Compound & Symmetry & Functional & Remark & Result \\
\hline
CaPb$_{4}$Te$_{5}$ & I4/mmm & r²SCAN & - & hole effective mass (harmonic mean over directions) 0.175 m₀ \\
Ag$_{2}$CdMgSc$_{2}$Te$_{6}$ & P1 & DFT-LDA & doubtful & hole effective mass (harmonic mean over directions) 0.931 m₀ \\
AlCsF$_{6}$Sn & P1 & r²SCAN & doubtful & hole effective mass (harmonic mean over directions) 2.154 m₀; Voigt–Reuss–Hill shear modulus 12.51 GPa; polycrystalline Young's modulus (Hill) 31.96 GPa; ν$_{H}$ 0.278; polycrystalline longitudinal elastic wave velocity v$_{l}$ 3.143 km s⁻¹ \\
Be$_{4}$HgSe$_{2}$Te$_{3}$ & R3m & r²SCAN & - & hole effective mass (harmonic mean over directions) 0.359 m₀ \\
Ba2Sc2Ag2SeS5 & Cm & r²SCAN & - & hole effective mass (harmonic mean over directions) 0.555 m₀ \\
Mg$_{5}$Sb$_{4}$Sr & P$\bar{3}$m1 & DFT-LDA & - & hole effective mass (harmonic mean over directions) 0.191 m₀ \\
BaLaCuS2Se & Cmcm & PBEsol+D3 & - & hole effective mass (harmonic mean over directions) 0.644 m₀ \\
Cl$_{2}$SSr$_{2}$ & P$\bar{3}$m1 & rVV10 & doubtful: it relaxed to a cell whose proportions differ from the given one's by over 8% & hole effective mass (harmonic mean over directions) 1.200 m₀; Voigt–Reuss–Hill shear modulus 13.53 GPa; polycrystalline Young's modulus (Hill) 35.41 GPa; C$_{11}$ 64.35 GPa; C$_{12}$ 29.61 GPa \\